At the r2SCAN+rVV10 level, Mo(110), with half a layer of O in threefold hollows (2×1), after adsorbing 10.7 F per nm² (1.12 nm² cell) (remark: a rebuilt layer, which a real surface needn't reach) shows a broken back-bond count per simulation cell of 10. At the r2SCAN+rVV10 level, the reaction N-H* + SiH3(NMe2) → N-SiH3* + HNMe2 (first ligand exchange) on β-Si3N4(0001) with 6.0 NH2 and 6.0 NH per nm² (1.50 nm² cell) shows an energy of the slab's highest occupied state with respect to vacuum after reaction and desorption of any gaseous byproduct of -4.54 eV, a post-reaction slab LUMO (vs. vacuum, any volatile product removed) of -0.65 eV and a change in slab dipole per cell along the outward normal from before to after the step, once any volatile product has left of -0.25 e Å. At the r2SCAN+rVV10//rev-vdW-DF2 level, the reaction Sc(CH3C(O)CHC(CH2)O)(acac)* → Sc(acac)* + CH3C(O)CHC(CH2)O* on Al/Sc-terminated Al3Sc(111) (acac: acetylacetonate) (remark: this method puts whole depositions too far uphill) shows an energy of reaction with all species adsorbed separately of 0.66 eV. According to ωB97M-V//ωB97X-D3(BJ), anion dissociation (AsOI⁻ → AsO + I⁻, gas phase) (remark: not checked against measurements) has a ΔE_diss(0 K) of 1.13 eV. According to PBEsol, h-BN-like Al0.75Sc0.25N with 8.33% La substitution on the cation sublattice, layers constrained to be planar (clamped to the wurtzite phase's (0001) plane at 0% biaxial strain, one quasi-random Al32Sc12La4N48 cell) (remark: not checked against measurements) has a total energy relative to the wurtzite-structure film of 295.6 meV per formula unit. According to LAK on r2SCAN geometries, a Ga atom (bonded to 4 O at 1.80 to 1.95 Å) in amorphous In-Ga-Zn oxide (In:Ga:Zn = 2:3:1) (defect-free, quenched sample 1) (remark: such values missed their lab check; a learned potential made the glass) has a ⁷¹Ga NMR quadrupolar coupling parameter C_Q of 20.3 MHz. At the transition-state theory on optB88-vdW//r2SCAN+rVV10 level, tetrakis(dimethylamido)titanium adsorbed on a full inhibitor layer of butanethiol (bound by BuSH → C4H9S* + ½ H2; 5.7 per nm²) on bare Ru(0001) (1.57 nm² cell, gas at 10 Pa) (remark: not checked against measurements; with estimated vibrations) shows a log10 of the equilibrium fractional coverage by the intact molecule at 250 °C, ignoring reactions of -8.0. At the HSE06-D3//r2SCAN+rVV10 level, HfCl4 adsorbed on a bare AlN(10-10) slab (coverage 1.08 per nm², intact) (remark: not checked against measurements) shows an adsorption energy (negative if bound) of -5.66 eV. At the RPBE//rev-vdW-DF2 level, the TiSi2(131) surface step SiCl2I2(ad) → SiClI2(ad) + Cl(ad) (Strukturbericht C54, Si/Ti-terminated, cell edges a < b < c) (remark: not checked against measurements; an adsorbate has partly split) shows an energy of reaction with all species adsorbed separately of -1.49 eV. According to r2SCAN, the N_P–H_i pair in gallium phosphide (GaP) (in its lowest form at each charge) (remark: not checked against measurements) has a (0/1−) CTL above the VBM of 1.53 eV, a pressure coefficient of the (0/-1) transition level relative to the valence band maximum of -75 meV/GPa and a pressure dependence of the (0/-1) level depth below E_C, d(E_C − E_T)/dP of 56 meV/GPa. According to RPBE//rev-vdW-DF2, WO2I2(a) → WOI2(a) + O(a) on the Si-terminated (112) face of the tetragonal polymorph of WSi2 (remark: the surface itself rearranges; an earlier saddle may be higher; no saddle was found on the path) has an E_max(proposed path) − E(adsorbed reactant) of 0.62 eV and a highest energy on the proposed pathway, relative to the vapour-phase reactant of -0.88 eV. According to HSE06, Er on Hf's site in monoclinic HfO2 [P21/c] (with the pure elements as reservoirs) (remark: a hybrid suits this metal reservoir poorly; the guest's 4f shell is frozen; not checked against measurements) has a defect formation energy E^f for a mid-gap Fermi level of 1.04 eV, a defect charge state q (E_F at midgap) of -1 e, a defect formation energy at the valence band maximum (q = +1) of 2.29 eV and a defect formation energy at the valence band maximum (q = -1) of 3.88 eV.